Calculated properties

Formula  Space group  Theory  ΔE_f [eV per atom]  observed
lead(II) oxide (PbO)  P6_3mc, #186  DFT (LDA)  -1.12  PbO (litharge, P4/nmm): formation enthalpy -217.3 kJ/mol, or -1.126 eV/atom (298 K)